Simulation summary

- Al<sub>2</sub>GaP<sub>3</sub> in Cc, P<sub>Al</sub> defect, on the 4a site, fractional coordinates 0.5, 0.08, 0.5: r²SCAN with HSE06 band edges full width at half maximum of the emission band at 300 K for hole capture at charge +1 0.31 eV